Compound  Symmetry  System  Method  Result
monoclinic URb$_{2}$O$_{2}$F$_{4}$  C2/m  -  r2SCAN  U–O nearest-neighbor distance 1.81 Å; U–F nearest-neighbor distance 2.20 Å; Rb–F nearest-neighbor distance 2.87 Å
monoclinic CuNa$_{2}$KF$_{6}$  P2$_{1}$/c  -  r2SCAN  saturation magnetization 0.17 T
Nb4CoNi  I422  -  r2SCAN  size of the Co NMR quadrupolar coupling C$_{Q}$ 16.0 MHz; highest-frequency Co NQR line 3.43 MHz; EFG tensor eigenvalue V$_{zz}$ for Ni 1.46 ×10²¹ V/m²; nickel electric field gradient (EFG) asymmetry parameter 0.00; size of the Ni NMR quadrupolar coupling C$_{Q}$ 5.73 MHz; highest-frequency Ni NQR line 2.86 MHz
orthorhombic In$_{3}$MgSc$_{2}$  Cmmm  -  r2SCAN  absorptive part of the interband relative permittivity at 0.5 eV 61; absorptive part of the interband relative permittivity at 0.75 eV 51; absorptive part of the interband relative permittivity at 1 eV 30; absorptive part of the interband relative permittivity at 1.25 eV 26; absorptive part of the interband relative permittivity at 1.5 eV 24; absorptive part of the interband relative permittivity at 2 eV 24
monoclinic MnCoSeO$_{6}$  C2/c  -  r2SCAN+U  occupation n_2p per O atom 4.9; normalized first moment of the occupied O 2p projected density of states about the VBM -3.64 eV
tetragonal Zn$_{4}$Pt$_{5}$Ta  P4/mmm  -  r2SCAN  occupation n_5d per Ta atom 4.0; E$_{F}$-referenced center of mass of the occupied Ta 5d partial DOS -2.99 eV; occupation n_5d per Pt atom 9.2; E$_{F}$-referenced center of mass of the occupied Pt 5d partial DOS -3.67 eV; occupation n_3d per Zn atom 10; E$_{F}$-referenced center of mass of the occupied Zn 3d partial DOS -7.47 eV
Sc4NiC2  Cmcm  -  r2SCAN  Sc–C nearest-neighbor distance 2.28 Å; Sc–Ni nearest-neighbor distance 2.57 Å
Be2YCsCl8  R-3, No. 148  -  r2SCAN+rVV10  m$_{e}$* in the ab plane 2.7 m₀; electron effective mass along c 27 m₀
NpPdNi2O8  Cmmm, No. 65  -  r2SCAN+U  occupation n_3d per Ni atom 8.1; E$_{F}$-referenced center of mass of the occupied Ni 3d partial DOS -3.20 eV; occupation n_4d per Pd atom 7.7; E$_{F}$-referenced center of mass of the occupied Pd 4d partial DOS -4.56 eV; occupation n_6d per Np atom 1.6; E$_{F}$-referenced center of mass of the occupied Np 6d partial DOS -4.22 eV
monoclinic Co(NO$_{3}$)$_{2}$·2H$_{2}$O  P2$_{1}$/c  -  r2SCAN+U+rVV10  EFG tensor eigenvalue V$_{zz}$ for Co 10.0 ×10²¹ V/m²; cobalt electric field gradient (EFG) asymmetry parameter 0.74; size of the Co NMR quadrupolar coupling C$_{Q}$ 102 MHz; highest-frequency Co NQR line 20.5 MHz; EFG tensor eigenvalue V$_{zz}$ for N -0.78 ×10²¹ V/m²; nitrogen electric field gradient (EFG) asymmetry parameter 0.85
tetragonal SnGaCu$_{2}$Te$_{4}$  I-42m  -  r2SCAN+rVV10  modulus of rigidity (G) 11.7 GPa; Young's modulus (Y) 32.6 GPa; Poisson coefficient 0.39; mass per unit volume 5.88 g cm⁻³; bulk modulus of elasticity 50.4 GPa; universal elastic anisotropy index 0.48
HfPdAg  I4mm  -  r2SCAN  density of states at the Fermi level with spin-orbit coupling 0.34 per eV per atom
Y3IrPtIn3  P-6  -  r2SCAN  ratio of absorption cross-section to particle volume for a small sphere suspended in water at wavelengths of 400 to 700 nm 19 μm²/μm³; ratio of absorption cross-section to particle volume for a small sphere suspended in water at wavelengths of 700 to 1350 nm 4.9 μm²/μm³
CrVO4-type ferric orthophosphate  -  -  r2SCAN+U shifted to the HSE06 gap  direct absorption onset at α = 1 μm⁻¹ 3.56 eV; calculated absorption edge offset above E$_{g}$ 0.17 eV; direct absorption onset at α = 10 μm⁻¹ 3.75 eV; direct optical absorption coefficient α at λ = 589 nm 0.00 per μm; ideal solar cell efficiency η (thickness L = 0.5 μm, direct absorption) 1.0 %
orthorhombic SnGaAuZr  Pmmm  119Sn Mössbauer spectrum  r2SCAN  Sn Mössbauer isomer shift with respect to CaSnO$_{3}$ or SnO$_{2}$ 1.92 mm/s; quadrupolar splitting for Sn -1.52 mm/s; EFG tensor eigenvalue V$_{zz}$ for Sn 18.3 ×10²¹ V/m²; tin electric field gradient (EFG) asymmetry parameter 0.08
monoclinic NbTiSc$_{2}$N$_{4}$  P2/m  -  r2SCAN  CIELAB lightness L* 78; a* 7; CIELAB b* 41; CIE 1976 a,b chroma 41
monoclinic AgRuP$_{2}$O$_{8}$  C2/m  -  r2SCAN  EFG tensor eigenvalue V$_{zz}$ for Ag -2.85 ×10²¹ V/m²; silver electric field gradient (EFG) asymmetry parameter 0.41; EFG tensor eigenvalue V$_{zz}$ for Ru -7.30 ×10²¹ V/m²; ruthenium electric field gradient (EFG) asymmetry parameter 0.84; size of the Ru NMR quadrupolar coupling C$_{Q}$ 81.2 MHz; highest-frequency Ru NQR line 22.1 MHz
tetragonal SnGa$_{4}$Zn$_{3}$Sr$_{2}$  P-4m2  -  r2SCAN  average interband ε₂ between 800 and 2500 nm 24
orthorhombic CuLaP$_{2}$  Fmm2  -  r2SCAN  distance between nearest phosphorus atoms 2.23 Å; Cu–P nearest-neighbor distance 2.39 Å; La–P nearest-neighbor distance 3.02 Å
monoclinic Zn$_{4}$Mg$_{2}$Ba$_{3}$  C2/m  -  r2SCAN  modulus of rigidity (G) 8.4 GPa; Young's modulus (Y) 22.7 GPa; Poisson coefficient 0.35; mass per unit volume 4.36 g cm⁻³; bulk modulus of elasticity 23.5 GPa; universal elastic anisotropy index 3.2
hexagonal AlMgLa  P6$_{3}$mc  -  r2SCAN  size of the Mg NMR quadrupolar coupling C$_{Q}$ 7.95 MHz; highest-frequency Mg NQR line 2.38 MHz; EFG tensor eigenvalue V$_{zz}$ for Al 1.11 ×10²¹ V/m²; aluminum electric field gradient (EFG) asymmetry parameter 0.00; size of the Al NMR quadrupolar coupling C$_{Q}$ 3.94 MHz; highest-frequency Al NQR line 1.18 MHz
tetragonal AuMn$_{2}$MgN  P4/mmm  -  r2SCAN  ρλ along the worst axis 13.0 ×10⁻¹⁶ Ω m²
monoclinic Pb$_{3}$Te$_{2}$Cl$_{2}$  C2/m  -  r2SCAN+rVV10 shifted to the HSE06 gap  refractive index n (λ → ∞) 3.09; ε$_{∞}$ 9.55; index of refraction at 589 nm 4.12; zero-frequency electronic birefringence Δn(0) 0.708; birefringence value (Δn) at λ = 589 nm 2.072; direct absorption onset at α = 1 μm⁻¹ 1.81 eV
rhombohedral BaSiB$_{2}$O$_{6}$  R-3  -  r2SCAN + SOC  valence-band spin-splitting energy 0.00 meV; valence-band linear Rashba/Dresselhaus spin-splitting coefficient 0.00 eV Å; magnitude of the conduction-band spin splitting 0.00 meV; conduction-band spin-splitting constant α 0.00 eV Å